First-principles data

Task: estimate the DFT (r2SCAN) result for the palladium copper antimonide Pd₄CuSb in #65.
Answer: lightness (L*) 80, redness (a*) 1, CIE b* 9 and C* 9

Q: What does DFT (r2SCAN) give for intermetallic LaY₅In₆ in #71?
A: The lightness (L*) is 83, the redness (a*) is -1, the CIE b* is 0.00 and the C* is 1.

Task: estimate the DFT (r2SCAN) result for the yttrium platinum aluminum germanide Y₂Pt₃Al₄Ge in #115.
Answer: lightness (L*) 80, redness (a*) 0.00, CIE b* 9 and C* 9

Task: estimate the DFT (r2SCAN) result for intermetallic Hf₃Pd₂Ga₄ in #12.
Answer: lightness (L*) 75, redness (a*) 1, CIE b* 3 and C* 3

Task: estimate the DFT (r2SCAN) result for intermetallic Sr₃Zn₁₁ in #71.
Answer: lightness (L*) 85, redness (a*) 0.00, CIE b* -2 and C* 2

Task: estimate the DFT (r2SCAN) result for Mg2PdIn in P4/mmm.
Answer: lightness (L*) 91, redness (a*) 0.00, CIE b* 8 and C* 8

Q: What does DFT (r2SCAN) give for CaRhAu in Imma?
A: The lightness (L*) is 82, the redness (a*) is -1, the CIE b* is 5 and the C* is 5.

Q: What does DFT (r2SCAN) give for intermetallic YMnRu in #74?
A: The lightness (L*) is 79, the redness (a*) is 3, the CIE b* is 1 and the C* is 3.